At the r²SCAN level, fcc Ru shows a density of states within about 0.2 eV of the Fermi level of 1.038 states/eV per atom and a mean Fermi velocity of 7.076 10⁵ m/s.
At the r²SCAN level, FeLiNb<sub>2</sub>O<sub>6</sub> (Pmm2) (8 GPa) shows a density of states within about 0.2 eV of the Fermi level of 0.200 states/eV per atom, a spin polarisation near the Fermi level of -71.22 % and a largest spin moment on one atom of 3.383 μB.
At the r²SCAN+rVV10 level, Ga2InN2Sb (P3m1) shows a density of states within about 0.2 eV of the Fermi level of 0.186 states/eV per atom.
At the optB86b-vdW level, AlCu (Pm-3m) (8 GPa) shows a density of states within about 0.2 eV of the Fermi level of 0.300 states/eV per atom.
According to GGA-PBE, C<sub>2</sub>In<sub>2</sub>Mn<sub>3</sub>Re<sub>3</sub> (P-4m2) ((001) biaxial strain, ε = -3%) (remark: not the ground state) has a density of states within about 0.2 eV of the Fermi level of 0.791 states/eV per atom, a spin polarisation near the Fermi level of -5.10 % and a largest spin moment on one atom of 2.026 μB.
At the MS2 level, B2 CoAl (Pm-3m) (at 9 GPa) shows a density of states within about 0.2 eV of the Fermi level of 0.293 states/eV per atom and a mean Fermi velocity of 2.865 10⁵ m/s.
At the r²SCAN level, MoN<sub>2</sub>Nb (P-6m2) (+2.25% shear deformation between [0001] and [1-100]) shows a density of states within about 0.2 eV of the Fermi level of 0.394 states/eV per atom, an energy relative to the unstrained cell of 4.322 meV/atom and a shear stress of 5.934 GPa.
According to GGA-PBE, AuGe<sub>2</sub>Ru (Pmn2<sub>1</sub>) has a density of states within about 0.2 eV of the Fermi level of 0.353 states/eV per atom.
At the r²SCAN level, fluorite-type NiSi<sub>2</sub> ((110) biaxial strain, ε<sub>∥</sub> = -2.4%, ε<sub>⊥</sub> = 0) shows a density of states within about 0.2 eV of the Fermi level of 0.254 states/eV per atom and a mean Fermi velocity of 6.316 10⁵ m/s.
According to DFT-LDA, a sheet of HfTaS2Te2 (+0.5% biaxial strain in its plane) has a density of states within about 0.2 eV of the Fermi level of 0.525 states/eV per atom, an energy relative to the unstrained cell of 0.312 meV/atom and a mean in-plane stress, positive in tension of 0.392 N/m.
At the DFT-LDA level, NbO<sub>4</sub>Zr (P-4m2) shows a density of states within about 0.2 eV of the Fermi level of 0.632 states/eV per atom.
At the r²SCAN level, HfSi<sub>4</sub>Ti<sub>3</sub> (Pm) (-1.2% strain applied along the [001] axis) shows a density of states within about 0.2 eV of the Fermi level of 0.252 states/eV per atom.
At the optB88-vdW level, CuGaSb<sub>2</sub>Te<sub>5</sub> (P3m1) ((0001) biaxial strain, ε = +1.2%) shows a density of states within about 0.2 eV of the Fermi level of 0.308 states/eV per atom.
At the GGA-PBEsol level, CoFeNi<sub>6</sub> (R-3m) shows a density of states within about 0.2 eV of the Fermi level of 1.205 states/eV per atom, a spin polarisation near the Fermi level of -64.72 % and a largest spin moment on one atom of 2.771 μB.
According to r²SCAN, AgTa (Cmmm) has a density of states within about 0.2 eV of the Fermi level of 0.627 states/eV per atom and a mean Fermi velocity of 5.989 10⁵ m/s.
At the GGA-PBE level, a sheet of SnSeTe shows a density of states within about 0.2 eV of the Fermi level of 0.378 states/eV per atom.
At the DFT-LDA level, HfPtSe<sub>4</sub> (C2/m) ((100) biaxial strain, ε = -1.6%) shows a density of states within about 0.2 eV of the Fermi level of 0.207 states/eV per atom, an energy relative to the unstrained cell of 4.055 meV/atom and a mean in-plane stress, positive in tension of -1.792 GPa.
According to GGA-PBE, B<sub>4</sub>CoPd<sub>3</sub> (Pm) (with the lattice vectors of Fe<sub>3</sub>CoB<sub>4</sub>) has a density of states within about 0.2 eV of the Fermi level of 0.409 states/eV per atom.
According to GGA-PBE, B<sub>2</sub>NiPd (Pmn2<sub>1</sub>) has a density of states within about 0.2 eV of the Fermi level of 0.381 states/eV per atom.
According to DFT-LDA, EuGe2 (P6/mmm) (+1% biaxial strain in the (0001) plane) (remark: doubtful) has a density of states within about 0.2 eV of the Fermi level of 0.790 states/eV per atom and a spin polarisation near the Fermi level of 49.51 %.
At the r²SCAN level, Fe<sub>2</sub>NiPt (Pmmm) shows a density of states within about 0.2 eV of the Fermi level of 0.574 states/eV per atom, a mean Fermi velocity of 4.827 10⁵ m/s, a spin polarisation near the Fermi level of -50.92 % and a largest spin moment on one atom of 3.015 μB.
At the DFT-LDA level, C40 Si<sub>2</sub>V (P6<sub>4</sub>22) ((10-10) biaxial strain, ε = -1.5%) shows a density of states within about 0.2 eV of the Fermi level of 0.553 states/eV per atom, an energy relative to the unstrained cell of 8.859 meV/atom and a mean in-plane stress, positive in tension of -8.023 GPa.
According to revTPSS, Al<sub>4</sub>P<sub>2</sub>SeTe (Fmm2) (1.5 GPa) has a density of states within about 0.2 eV of the Fermi level of 0.320 states/eV per atom.
According to GGA-PBE, Fe<sub>2</sub>Ni<sub>3</sub>Pt<sub>3</sub> (C2/m) ((001) biaxial strain, ε = -1%) has a density of states within about 0.2 eV of the Fermi level of 1.045 states/eV per atom, a spin polarisation near the Fermi level of -53.72 %, a largest spin moment on one atom of 2.797 μB, an energy relative to the unstrained cell of 3.296 meV/atom and a mean in-plane stress, positive in tension of -3.878 GPa.